Task: estimate the r²SCAN result for TiV2C (Cmcm, no. 63).
Answer: real part of the relative permittivity at 633 nm 7.1 and absorptive part ε2 of the complex permittivity for 633 nm light 22

Task: estimate the r²SCAN result for Sc4AuC2As (P-6m2).
Answer: crystal density 5.96 g/cm3

Q: What does r²SCAN give for La7Ag (Fm-3m, no. 225)?
A: The CIE 1976 lightness is 89, the colour parameter a* is -2, the b* value is 1 and the chroma C* is 2.

Q: What does r²SCAN give for Ba(BrO3)2 (barium bromate) (C2/c, no. 15)?
A: The hole eff. mass (2° from c) is 2.8 m0, the effective mass of holes in the b direction is 23 m0 and the hole mass 2° off the bc-plane normal is 24 m0.

Q: What does r²SCAN give for Cu5Zn4Al (P4/mmm)?
A: The Cu-3d N(EF) per eV per Cu atom is 0.062, the Zn-3d N(EF) per eV per Zn atom is 0.006 and the Al-3p N(EF) per eV per Al atom is 0.23.

Task: estimate the r²SCAN result for LaZn10Al2 (Fmmm, no. 69).
Answer: R(450 nm) 73 %, R(550 nm) 75 %, R(633 nm) 73 % and R(650 nm) 73 %

Q: What does r2SCAN+rVV10 give for NbSeSCl2 (P-1, no. 2)?
A: The mean atoms-in-molecules (AIM) charge on Nb is 1.81 e, the mean atoms-in-molecules (AIM) charge on Se is -0.09 e, the mean atoms-in-molecules (AIM) charge on S is -0.47 e and the mean atoms-in-molecules (AIM) charge on Cl is -0.62 e.

Q: What does HSE give for YScO2 (R-3m, no. 166)?
A: The calculated energy gap is 0.00 eV.

Q: What does r²SCAN give for Sc2AuAl3 (Pmm2, no. 25)?
A: The volume per atom is 18.4 Å^3/atom.

Task: estimate the r2SCAN with spin–orbit coupling result for La2Bi4O9 (P-3c1, no. 165).
Answer: energy separation of the spin-split valence bands 0.00 meV, valence-band spin-splitting coefficient α 0.00 eV Å, conduction-band spin splitting 0.00 meV and conduction-band spin-splitting coefficient α 0.00 eV Å

Task: estimate the r2SCAN+rVV10 result for TaNb2Te2Se4 (P3m1, no. 156).
Answer: Nb–Se nearest-neighbor distance 2.62 angstrom and Ta–Te nearest-neighbor distance 2.77 angstrom

Q: What does r²SCAN give for Rb2CuAgH4 (Fddd, no. 70)?
A: The mean Bader basin volume V_Bader of Rb is 30.3 Å3, the mean Bader basin volume V_Bader of Cu is 17.3 Å3, the mean Bader basin volume V_Bader of Ag is 23.7 Å3 and the mean Bader basin volume V_Bader of H is 12.7 Å3.

Task: estimate the r2SCAN+U+rVV10 result for SrAg2MnCl6 (R-3, no. 148).
Answer: volume per atom 25.6 Å^3/atom

Task: estimate the r2SCAN+rVV10 result for C6H4BO2Cl (C2/c, no. 15).
Answer: electron occupation of the 2p subshell per oxygen atom 4.6, occupied O 2p band center relative to the valence band maximum -5.69 eV, electron occupation of the 3p subshell per chlorine atom 5.2 and occupied Cl 3p band center relative to the valence band maximum -3.90 eV

In the lab, CaMn2O4 (orthorhombic, Pbcm) shows an ordered moment of 3.6 μB (for Mn, 4.2 K).
Task: estimate the HSE result for CaMn2O4 (Fddd, no. 70).
Answer: maximum magnitude of the atomic-sphere moment μ(Mn) 3.30 μ_B

Task: estimate the r²SCAN result for Mg5Ni6Sn (Cmmm, no. 65).
Answer: Ni-3d N(EF) per eV per Ni atom 0.74, Sn-5s N(EF) per eV per Sn atom 0.052 and Sn-5p N(EF) per eV per Sn atom 0.50

Task: estimate the r2SCAN shifted to the HSE06 gap result for BaSrInSbO6 (F-43m).
Answer: long-wavelength refractive index 1.94, high-frequency relative permittivity 3.76, 589 nm refractive index 1.98, Abbe number 31, E_onset (direct absorption, α = 1/μm) 3.56 eV and calculated absorption threshold measured from the band-gap energy 0.67 eV

Task: estimate the r²SCAN result for RbNa2B6O10Br (Pnma, no. 62).
Answer: CBM effective mass 0.54 m0

Task: estimate the r2SCAN+rVV10 result for AgCoTe4 (C2/m).
Answer: R(450 nm) 55 %, R(550 nm) 61 %, R(633 nm) 59 % and R(650 nm) 59 %

Task: estimate the r2SCAN+rVV10 result for Cs3PmHo2S6 (C2/m, no. 12).
Answer: electron occupation of the 5p subshell per cesium atom 6.0, occupied Cs 5p band center relative to the valence band maximum -7.97 eV, electron occupation of the 5d subshell per promethium atom 1.8, electron occupation of the 5d subshell per holmium atom 1.8, electron occupation of the 3p subshell per sulfur atom 4.9 and occupied S 3p band center relative to the valence band maximum -1.35 eV

Q: What does r²SCAN give for Cs4RbZn3F12 (Im-3m, no. 229)?
A: The magnetic moment per atom is 0.05 Bohr magnetons per atom.

Task: estimate the r2SCAN+rVV10 result for Y8Ge3SbTe4 (R-3m, no. 166).
Answer: R(450 nm) 33 %, R(550 nm) 37 %, R(633 nm) 39 % and R(650 nm) 39 %

Q: What does r²SCAN give for CoAgZn6 (P4/mmm, no. 123)?
A: The volume per atom is 13.8 Å^3/atom.

Task: estimate the r2SCAN+rVV10 result for La4PtPSe2 (P2/m, no. 10).
Answer: interband ε2 at 0.5 eV 33, interband ε2 at 0.75 eV 19, interband ε2 at 1 eV 12, interband ε2 at 1.25 eV 6.9, interband ε2 at 1.5 eV 6.6 and interband ε2 at 2 eV 2.8

Task: estimate the r²SCAN result for PtIn4Ga (I41/amd, no. 141).
Answer: interband ε2 at 0.5 eV 74, interband ε2 at 0.75 eV 41, interband ε2 at 1 eV 27, interband ε2 at 1.25 eV 22, interband ε2 at 1.5 eV 27 and interband ε2 at 2 eV 38

Task: estimate the r2SCAN+U+rVV10 result for CuIBr (P21/c, no. 14).
Answer: electron occupation of the 3d subshell per copper atom 9.8, Cu 3d-band center vs. EF (occupied states) -2.07 eV, electron occupation of the 5p subshell per iodine atom 5.1, I 5p-band center vs. EF (occupied states) -2.38 eV, electron occupation of the 4p subshell per bromine atom 5.5 and Br 4p-band center vs. EF (occupied states) -2.83 eV

Task: estimate the r²SCAN result for K2RhF6 (P-3m1).
Answer: mean atoms-in-molecules (AIM) charge on K 0.92 e, mean atoms-in-molecules (AIM) charge on Rh 2.00 e and mean atoms-in-molecules (AIM) charge on F -0.64 e

Q: What does r2SCAN+U give for MnSbO4 (Cm, no. 8)?
A: The density of states at the Fermi level is 0.050 per eV per atom.

Task: estimate the r²SCAN result for Zr2MnSi2 (C2/m, no. 12).
Answer: volume per atom 16.8 Å^3/atom

Q: What does r²SCAN give for MgMoPd6 (P4/mmm, no. 123)?
A: The d ln μ/d ln V of the magnetic moment μ is 3.46 and the bulk modulus B is 175 GPa.

Task: estimate the r²SCAN result for FrRbAu2 (Amm2, no. 38).
Answer: calculated smallest direct gap 0.26 eV, calculated Eg (with SOC) 0.07 eV and calculated lowest direct bandgap including spin-orbit interaction 0.12 eV

Q: What does r²SCAN give for Ba3SrTe2O9 (P-3m1, no. 164)?
A: The mean Bader basin volume V_Bader of Ba is 24.3 Å3, the mean Bader basin volume V_Bader of Sr is 14.9 Å3, the mean Bader basin volume V_Bader of Te is 10.9 Å3 and the mean Bader basin volume V_Bader of O is 14.6 Å3.